[HSE06 hybrid DFT] NiRu3Hf2 (R-3m): calculated energy gap = 0.00 eV
[HSE06 hybrid DFT] Cu3Zr3SiGe2 (P-62m): calculated energy gap = 0.00 eV
[N12-SX] PbGeO4 (Pnc2): calculated energy gap = 1.81 eV
[HSE06 hybrid DFT] Zn4Cd4S5Se3 (P3m1), on the lattice of Mg4Zn4S5Se3: calculated energy gap = 1.74 eV
[vdW-DF3-opt1] Mg2CaLa3 (P4/mmm): calculated energy gap = 0.00 eV
[HSE06 hybrid DFT] AlMo3W3Ta (R3): calculated energy gap = 0.00 eV
[HSE06 hybrid DFT] Al2B2NAs3 (Cm): calculated energy gap = 0.44 eV
[rev-vdW-DF2] AlTaIn2B8 (P6/mmm): calculated energy gap = 0.00 eV